According to r2SCAN+rVV10, the reaction HfCl4 → HfCl3* + Cl* (dissociative adsorption) on TiN(100) surface without adsorbates (1.16 nm² cell) (remark: its electronic state is in doubt) has a d(Hf–Cl) at the TS (bond cleaved) of 3.96 angstrom and a lower-bound estimate of the transition structure's imaginary frequency of 74 cm⁻¹.

According to r2SCAN+rVV10, the reaction HfCl4 → HfCl3* + Cl* on bare Cu(100) (1.01 nm² cell) has a dTS(Hf–Cl) of the bond cleaved in the reaction of 3.28 angstrom, a minimum possible magnitude of the transition state's imaginary frequency of 63 cm⁻¹ and a ZPE correction to the transition-state energy, relative to the separated reactants of -0.01 eV.

According to r2SCAN+rVV10, the reaction HfCpCl3 → Hf(C5H5)Cl2* + Cl* (HfCpCl3 = trichloro(cyclopentadienyl)hafnium) on bare Ru(0001) (1.01 nm² cell) has a dTS(Hf–Cl) of the bond cleaved in the reaction of 3.08 angstrom and a minimum possible magnitude of the transition state's imaginary frequency of 39 cm⁻¹.

According to r2SCAN+rVV10, the etch step (*N)HfF3 + HCl(g) → *NH + HfClF3(g) (HCl breaking the last Hf-N back bond; once the site has reacted with 2 HF; Hf in place of the reacting Si atom; the site also has a dative bond to *NH2) on β-Si3N4(0001) with 6.0 × 10^14 cm⁻² NH2 and 6.0 × 10^14 cm⁻² NH (1.50 nm² cell) has an interatomic Hf-Cl distance in the activated complex (bond made by the reaction) of 3.00 angstrom, an interatomic N-H distance in the activated complex (bond made by the reaction) of 1.64 angstrom, a r(Cl-H) at the TS, bond broken of 1.40 angstrom, a Hf–N separation at the saddle point (shortest of 3 bonds broken in the reaction) of 2.30 angstrom, a Hf–N separation at the saddle point (longest of 3 bonds broken in the reaction) of 2.35 angstrom and a lower-bound estimate of the imaginary harmonic frequency at the transition state of 162 cm⁻¹.

At the r2SCAN+rVV10 level, the reaction HfCl4 → HfCl3* + Cl* (dissociative adsorption) on 0.5 ML O/W(110) in the (2×1) phase with O in threefold hollows (1.13 nm² cell) shows a d(Hf–Cl) at the TS (bond cleaved) of 2.50 angstrom and a lower-bound estimate of the transition structure's imaginary frequency of 32 cm⁻¹.